Relaxed structures from a DFT study of Zn on Al's site at the Al core of the 90° Shockley partial in AlAs (F-43m)

They can include metastable forms and reference structures, such as a clean host or a free molecule. Learned potentials proposed many of the starting structures, and made any amorphous part.

The defect in the dipole's cell (Al287As288Zn, charge +2, net moment 1 μB), relaxed in r2SCAN:
576
Lattice="19.6482 -19.728 0.0167 22.0094 19.728 -0.0284 0 0 16.0645" pbc="T T T"
As 20.438 -16.857 0.016
Al 22.732 -16.02 0.022
As 15.681 -13.564 0.013
As 22.631 -13.561 0.012
Al 18.007 -12.74 0.013
As 10.988 -10.275 0.025
As 17.978 -10.276 0.006
Al 20.3 -9.454 0.004
Al 29.537 -6.207 0.018
Al 8.625 -6.125 0.019
As 8.554 -3.653 0.023
As 29.606 -3.741 0.013
Al 3.824 -2.867 0.018
Al 1.115 0.417 0.023
As 35.476 2.829 0.011
As 7.627 2.886 -0.004
Al 37.802 3.703 -0.01
As 30.648 6.114 0.038
As 16.736 6.188 -0.005
As 23.63 6.174 -0.006
Al 19.04 6.997 -0.008
Al 25.962 6.99 0.002
Al 32.987 6.963 0.005
As 12.155 9.436 -0.012
As 19.063 9.448 0.001
As 26.002 9.456 0
Al 14.459 10.227 0.024
Al 21.366 10.28 -0.006
Al 28.33 10.28 0.013
As 21.327 12.741 -0.009
As 28.312 12.752 -0.002
Al 16.725 13.485 -0.005
Al 23.635 13.565 -0.01
As 23.523 16.026 -0.02
Al 18.891 16.828 -0.021
As 3.462 -0.418 0.09
Al 8.025 0.432 0.07
Al 30.631 3.632 0.097
As 14.433 12.67 0.071
Al 31.924 -3.017 0.229
As 32.481 -0.61 0.744
As 34.783 -0.618 1.75
Al 11.094 0.663 1.812
As 12.257 -3.613 1.889
As 28.847 -0.47 1.936
Al 24.366 0.431 1.925
As 16.982 -16.847 2.017
Al 19.294 -16.018 2.025
As 19.175 -13.561 2.019
As 26.06 -13.516 1.998
Al 14.478 -12.771 2.022
Al 21.483 -12.737 2.019
As 14.476 -10.288 2.015
As 21.451 -10.278 2.01
As 28.332 -10.256 1.997
Al 16.813 -9.461 2.015
Al 30.649 -9.509 2.006
Al 9.825 -9.418 2.036
Al 23.754 -9.445 2.01
As 30.643 -7.079 2.011
As 16.859 -6.99 2.013
As 23.787 -6.988 2.003
As 9.838 -6.923 2.027
Al 19.196 -6.169 2.006
Al 26.095 -6.177 2.002
Al 12.188 -6.102 1.964
As 5.047 -3.668 2.032
As 19.33 -3.704 2.003
As 26.194 -3.716 1.993
Al 35.154 -3.049 2.017
Al 14.683 -2.851 1.971
Al 21.67 -2.864 1.993
Al 28.501 -2.928 2.011
As 15.103 -0.43 2.005
As 22.013 -0.413 1.971
Al 17.441 0.401 1.988
Al 39.334 0.43 1.976
As 4.23 2.87 2.01
As 17.728 2.859 1.983
As 24.684 2.879 1.984
As 10.927 3.044 1.971
Al 34.198 3.581 2.021
Al 20.045 3.699 1.989
Al 27.053 3.682 1.997
Al 6.479 3.77 1.98
Al 13.251 3.804 1.994
As 27.135 6.15 2.006
As 34.148 6.077 2.004
As 13.279 6.233 2.005
As 20.166 6.158 2
Al 8.697 7.039 1.963
Al 15.597 6.99 2.005
Al 22.479 6.998 2.001
Al 29.482 6.956 2.05
As 15.609 9.431 2.027
As 29.511 9.442 2.022
As 22.52 9.46 2.003
Al 17.908 10.253 2.01
Al 24.839 10.289 2.006
As 17.871 12.706 2.013
As 24.817 12.755 2.001
Al 20.162 13.547 2.001
Al 27.138 13.591 2.007
As 20.046 16.006 1.988
Al 22.334 16.848 1.987
As 22.01 19.303 1.997
Al 32.936 -6.303 2.121
Al 7.371 -2.798 2.061
Al 4.668 0.431 2.066
As 7.078 -0.337 2.191
As 31.763 2.783 2.153
As 32.894 -3.869 2.265
Al 31.079 0.413 2.474
As 11.808 -0.446 3.836
As 38.125 -0.426 3.923
Al 27.699 0.419 3.892
Al 35.744 0.415 3.888
As 20.449 -16.856 4.031
Al 22.745 -16.023 4.039
As 15.678 -13.572 4.025
As 22.629 -13.569 4.027
Al 18.005 -12.747 4.025
Al 24.92 -12.734 4.023
As 10.99 -10.285 4.037
As 17.981 -10.285 4.019
As 24.882 -10.285 4.016
Al 20.301 -9.46 4.017
Al 27.181 -9.48 4.009
Al 13.317 -9.424 4.018
As 20.344 -6.999 4.01
As 27.183 -7.044 4.011
As 13.342 -6.932 4
Al 29.499 -6.332 4.019
Al 22.659 -6.163 4.009
Al 15.7 -6.145 4.018
Al 8.679 -6.041 4.04
As 29.492 -3.914 4.002
As 36.29 -3.773 4.047
As 15.8 -3.672 4.015
As 22.786 -3.704 3.999
As 8.7 -3.518 4.049
Al 3.805 -2.873 4.031
Al 18.183 -2.87 4.006
Al 25.103 -2.875 3.997
Al 11.163 -2.846 3.951
As 3.488 -0.417 4.039
As 18.525 -0.419 4.02
As 25.395 -0.42 3.966
Al 1.149 0.421 4.01
Al 14.096 0.443 4.014
Al 20.888 0.421 3.993
As 28.207 2.841 4.027
As 14.323 2.89 3.983
As 21.184 2.873 3.995
As 35.454 2.856 4.009
As 7.543 3.023 4.022
Al 16.633 3.704 3.994
Al 23.522 3.709 3.992
Al 37.798 3.695 3.99
Al 9.809 3.863 4.019
As 16.717 6.155 4.012
As 23.638 6.172 4.004
As 9.841 6.284 3.976
Al 12.148 7.042 4.007
Al 19.026 6.978 4.006
Al 25.971 6.997 4.01
Al 32.988 6.951 4.02
As 19.054 9.432 4.013
As 12.148 9.47 4.014
As 26.018 9.47 4.011
Al 14.466 10.216 4.042
Al 21.358 10.271 4.011
Al 28.349 10.308 4.022
As 21.321 12.731 4.008
As 28.356 12.797 4.011
Al 16.726 13.5 4.029
Al 23.628 13.559 4.006
As 23.511 16.018 3.996
Al 18.888 16.849 3.986
Al 30.619 3.625 4.149
As 30.644 6.106 4.082
As 14.451 12.648 4.087
Al 31.703 -3.042 4.266
Al 8.032 0.634 4.31
As 31.188 -0.623 4.8
Al 10.347 0.654 5.446
As 28.875 -0.616 5.773
As 34.812 -0.482 5.928
Al 39.313 0.418 5.941
As 16.962 -16.857 6.028
Al 19.282 -16.03 6.036
As 19.166 -13.572 6.035
As 26.056 -13.512 6.05
Al 14.513 -12.734 6.035
Al 21.476 -12.747 6.035
As 14.493 -10.264 6.023
As 21.443 -10.288 6.027
As 28.332 -10.25 6.023
Al 16.827 -9.453 6.025
Al 23.746 -9.456 6.022
Al 30.644 -9.488 6.042
Al 9.826 -9.422 6.045
As 30.641 -7.053 6.049
As 16.87 -6.988 6.013
As 23.774 -7.003 6.019
As 9.84 -6.926 6.044
Al 19.205 -6.17 6.015
Al 26.081 -6.207 6.02
Al 12.189 -6.1 6.027
As 26.157 -3.757 6.014
As 5.014 -3.704 6.033
As 19.338 -3.709 6.003
As 12.25 -3.604 6.034
Al 28.466 -3.035 5.999
Al 21.677 -2.867 6.007
Al 35.131 -2.945 6.036
Al 7.324 -2.828 6.045
Al 14.663 -2.842 6.044
As 22.01 -0.416 5.997
Al 17.396 0.419 6.038
Al 24.339 0.442 5.988
As 4.215 2.874 6.043
As 17.731 2.864 6.008
As 24.666 2.888 6.007
As 10.966 2.976 5.957
Al 20.056 3.698 6.006
Al 27.023 3.704 6.012
Al 13.243 3.776 5.972
As 13.285 6.21 6
As 20.165 6.157 6.014
As 27.125 6.166 6.025
As 34.196 6.155 6.027
Al 8.697 7.042 5.999
Al 15.596 6.986 6.021
Al 22.481 6.99 6.013
As 15.61 9.427 6.048
As 22.516 9.451 6.017
As 29.506 9.457 6.037
Al 17.912 10.242 6.023
Al 24.835 10.275 6.019
As 17.881 12.691 6.025
As 24.804 12.738 6.014
Al 20.165 13.553 6.014
Al 27.123 13.564 6.015
As 20.047 16.016 5.998
Al 22.336 16.855 6.003
As 22.023 19.314 5.982
Al 32.945 -6.294 6.107
As 14.996 -0.381 6.122
Al 4.506 0.419 6.096
Al 34.276 3.692 6.052
Al 6.471 3.772 6.055
Al 29.469 6.977 6.065
As 32.911 -3.855 6.194
As 6.799 -0.416 6.158
As 31.942 2.832 6.172
Al 32.597 0.455 6.487
As 10.339 -0.395 7.74
As 25.553 -0.414 7.935
Al 27.939 0.424 7.906
Al 35.97 0.396 7.888
As 20.434 -16.858 8.05
As 15.681 -13.565 8.046
As 22.628 -13.561 8.046
Al 18.008 -12.744 8.045
Al 24.91 -12.691 8.042
As 17.98 -10.281 8.036
As 24.893 -10.244 8.035
Al 20.301 -9.457 8.035
Al 13.325 -9.447 8.036
Al 27.198 -9.436 8.029
As 13.369 -6.97 8.015
As 20.343 -6.994 8.027
As 27.226 -6.986 8.032
Al 15.72 -6.171 8.024
Al 22.661 -6.161 8.027
As 36.283 -3.795 8.024
As 15.853 -3.707 8.012
As 22.793 -3.697 8.017
As 29.606 -3.74 8.045
Al 18.217 -2.884 8.016
Al 25.115 -2.86 8.015
Al 10.862 -2.824 7.959
As 18.571 -0.436 7.997
As 38.278 -0.435 7.981
Al 20.897 0.424 7.996
As 35.476 2.828 8.043
As 7.629 2.891 8.031
As 21.188 2.874 8.015
As 28.237 2.862 7.999
As 14.349 3.033 8.015
Al 23.522 3.717 8.017
Al 37.802 3.701 8.022
Al 9.863 3.808 7.963
Al 16.677 3.751 8.02
As 9.849 6.239 7.994
As 16.738 6.191 8.031
As 23.631 6.174 8.025
Al 12.154 7.01 8.011
Al 19.044 6.998 8.025
Al 25.963 6.989 8.034
Al 32.987 6.961 8.038
As 12.154 9.441 8.02
As 19.063 9.449 8.034
As 26 9.453 8.032
Al 21.366 10.281 8.026
Al 28.328 10.276 8.046
As 21.326 12.74 8.024
As 28.306 12.746 8.031
Al 16.725 13.486 8.027
Al 23.634 13.564 8.023
As 23.52 16.024 8.013
Al 18.892 16.829 8.011
Al 22.727 -16.021 8.059
As 10.988 -10.277 8.058
Al 29.537 -6.205 8.05
Al 8.617 -6.134 8.053
As 8.534 -3.666 8.058
Al 3.819 -2.868 8.052
As 3.458 -0.419 8.124
Al 1.113 0.416 8.057
Al 7.98 0.432 8.119
Al 30.632 3.632 8.129
As 30.648 6.113 8.07
Al 14.459 10.228 8.057
As 14.433 12.671 8.103
Al 14.07 0.636 8.168
Al 31.924 -3.016 8.261
As 32.481 -0.609 8.777
Al 11.522 0.656 9.585
As 34.783 -0.618 9.783
As 12.257 -3.602 9.909
As 26.06 -13.519 10.032
As 14.476 -10.29 10.049
As 21.45 -10.278 10.044
As 28.331 -10.257 10.03
Al 16.815 -9.468 10.044
Al 30.646 -9.506 10.038
Al 23.753 -9.443 10.045
As 30.642 -7.076 10.043
As 16.864 -6.999 10.038
As 23.787 -6.987 10.037
Al 19.2 -6.175 10.035
Al 26.094 -6.175 10.036
Al 12.191 -6.095 9.994
As 19.338 -3.711 10.029
As 26.194 -3.714 10.026
Al 35.154 -3.049 10.049
Al 14.689 -2.861 9.997
Al 21.677 -2.865 10.021
Al 28.501 -2.927 10.044
As 28.846 -0.469 9.968
As 15.197 -0.432 10.031
As 22.032 -0.414 9.989
Al 17.517 0.419 10.012
Al 24.379 0.431 9.951
Al 39.335 0.43 10.01
As 4.228 2.868 10.043
As 17.752 2.871 10.025
As 24.688 2.881 10.016
As 10.96 2.993 9.979
Al 20.067 3.707 10.026
Al 27.056 3.683 10.029
Al 6.479 3.765 10.014
Al 13.237 3.832 10.032
As 34.147 6.076 10.037
As 20.172 6.164 10.033
As 27.136 6.151 10.038
As 13.292 6.254 10.034
Al 8.697 7.038 9.995
Al 15.607 7 10.043
Al 22.485 7.001 10.034
As 22.521 9.462 10.036
Al 17.912 10.257 10.043
Al 24.84 10.289 10.039
As 17.872 12.709 10.046
As 24.815 12.755 10.034
Al 20.163 13.548 10.034
Al 27.136 13.589 10.041
As 20.047 16.007 10.021
Al 22.334 16.848 10.021
As 22.012 19.304 10.033
As 16.981 -16.848 10.051
Al 19.293 -16.018 10.059
As 19.174 -13.562 10.053
Al 14.478 -12.773 10.055
Al 21.482 -12.737 10.053
Al 9.826 -9.416 10.069
As 9.841 -6.92 10.058
As 5.043 -3.671 10.065
Al 7.365 -2.799 10.1
Al 4.662 0.427 10.105
Al 34.198 3.581 10.054
Al 29.483 6.957 10.082
As 15.613 9.438 10.06
As 29.512 9.443 10.055
Al 32.935 -6.302 10.153
As 7.06 -0.344 10.24
As 31.762 2.783 10.185
As 32.893 -3.868 10.297
Al 31.078 0.414 10.507
As 11.834 -0.411 11.789
Al 27.698 0.419 11.926
Al 35.744 0.415 11.92
As 24.882 -10.285 12.05
Al 27.181 -9.481 12.042
Al 13.316 -9.42 12.05
As 20.343 -6.997 12.043
As 27.183 -7.044 12.044
As 13.342 -6.927 12.03
Al 15.705 -6.155 12.038
Al 22.658 -6.161 12.042
As 29.49 -3.914 12.036
As 15.815 -3.689 12.029
As 22.785 -3.701 12.033
Al 18.196 -2.873 12.03
Al 25.103 -2.873 12.031
Al 11.188 -2.801 11.975
As 18.589 -0.428 12.032
As 25.393 -0.417 12.001
As 38.125 -0.425 11.956
Al 1.151 0.422 12.048
Al 14.123 0.426 12.035
Al 20.929 0.422 12.017
As 14.329 2.885 12
As 21.195 2.876 12.032
As 35.454 2.856 12.042
As 7.558 3.01 12.046
Al 16.634 3.702 12.034
Al 23.53 3.713 12.027
Al 37.797 3.695 12.023
Al 9.83 3.836 12.012
As 16.722 6.155 12.046
As 23.642 6.176 12.037
As 9.848 6.266 11.995
Al 12.147 7.048 12.035
Al 19.029 6.979 12.041
Al 25.974 7 12.043
As 19.056 9.434 12.046
As 12.147 9.475 12.044
As 26.021 9.473 12.044
Al 21.359 10.272 12.044
As 21.322 12.732 12.041
As 28.362 12.802 12.043
Al 23.629 13.559 12.039
As 23.512 16.019 12.03
Al 18.888 16.85 12.019
As 20.45 -16.856 12.065
Al 22.745 -16.024 12.071
As 15.678 -13.572 12.058
As 22.629 -13.569 12.061
Al 18.004 -12.746 12.058
Al 24.921 -12.734 12.055
As 10.99 -10.283 12.07
As 17.98 -10.284 12.052
Al 20.3 -9.459 12.051
Al 29.499 -6.332 12.052
Al 8.685 -6.03 12.071
As 36.289 -3.772 12.079
As 8.717 -3.507 12.076
Al 3.807 -2.874 12.065
As 3.489 -0.418 12.083
As 28.207 2.842 12.061
As 30.644 6.107 12.114
Al 32.989 6.952 12.052
Al 14.466 10.218 12.074
Al 28.352 10.313 12.055
As 14.451 12.65 12.119
Al 16.727 13.501 12.062
Al 30.619 3.626 12.182
Al 31.702 -3.041 12.299
Al 8.054 0.618 12.341
As 31.186 -0.623 12.834
Al 10.391 0.681 13.429
As 28.873 -0.616 13.807
As 16.868 -6.985 14.046
Al 19.203 -6.167 14.049
As 26.155 -3.756 14.048
As 19.337 -3.705 14.038
Al 28.465 -3.035 14.033
Al 21.675 -2.864 14.041
As 34.811 -0.482 13.96
As 22.012 -0.414 14.042
Al 17.447 0.4 14.032
Al 24.339 0.443 14.026
Al 39.312 0.419 13.974
As 17.729 2.858 14.046
As 24.667 2.89 14.044
As 10.973 2.996 13.976
Al 20.049 3.697 14.04
Al 27.024 3.705 14.046
Al 13.256 3.779 13.993
As 13.286 6.216 14.022
As 20.167 6.156 14.048
Al 8.704 7.032 14.019
Al 22.482 6.991 14.046
As 24.807 12.74 14.046
Al 20.165 13.554 14.047
Al 27.127 13.567 14.047
As 20.047 16.017 14.031
Al 22.337 16.856 14.036
As 22.021 19.314 14.016
As 16.962 -16.856 14.061
Al 19.282 -16.028 14.069
As 19.166 -13.57 14.069
As 26.061 -13.517 14.078
Al 14.513 -12.732 14.067
Al 21.476 -12.745 14.068
As 14.492 -10.261 14.054
As 21.442 -10.286 14.061
As 28.335 -10.258 14.052
Al 23.746 -9.455 14.054
Al 30.646 -9.489 14.074
Al 9.829 -9.416 14.078
Al 16.826 -9.449 14.058
As 30.641 -7.055 14.082
As 23.772 -7.002 14.052
As 9.845 -6.919 14.074
Al 32.945 -6.294 14.139
Al 26.08 -6.207 14.053
Al 12.192 -6.082 14.057
As 5.022 -3.702 14.065
As 12.262 -3.583 14.061
Al 35.13 -2.945 14.068
Al 7.336 -2.829 14.072
Al 14.691 -2.85 14.059
As 15.108 -0.432 14.052
Al 4.523 0.419 14.133
As 4.223 2.874 14.072
Al 34.276 3.692 14.085
Al 6.481 3.768 14.074
As 27.126 6.168 14.058
As 34.196 6.156 14.059
Al 15.596 6.989 14.053
Al 29.471 6.98 14.098
As 15.611 9.43 14.079
As 22.518 9.452 14.05
As 29.509 9.461 14.07
Al 17.913 10.243 14.055
Al 24.837 10.277 14.051
As 17.882 12.692 14.058
As 32.911 -3.856 14.227
As 6.821 -0.418 14.195
As 31.942 2.833 14.205
Al 32.596 0.455 14.52
As 10.46 -0.351 15.797
Al 27.935 0.423 15.941
Al 35.969 0.396 15.92
As 13.367 -6.965 16.045
Al 25.112 -2.86 16.049
Al 10.887 -2.811 16.005
As 18.556 -0.43 16.046
As 25.548 -0.414 15.975
As 38.275 -0.436 16.013
Al 20.883 0.423 16.04
As 21.182 2.873 16.049
As 28.236 2.862 16.032
As 14.312 3.024 16.035
Al 16.632 3.747 16.048
Al 9.85 3.815 15.975
As 9.85 6.243 16.024
Al 12.159 7.004 16.038
Al 24.914 -12.692 16.07
As 24.895 -10.245 16.065
Al 13.324 -9.442 16.067
Al 27.201 -9.441 16.058
As 20.34 -6.99 16.062
As 27.227 -6.99 16.063
Al 15.719 -6.165 16.059
Al 22.658 -6.159 16.06
As 36.283 -3.796 16.056
As 15.85 -3.704 16.051
As 22.789 -3.695 16.052
Al 18.211 -2.877 16.051
Zn 14.458 0.663 16.052
Al 23.516 3.716 16.05
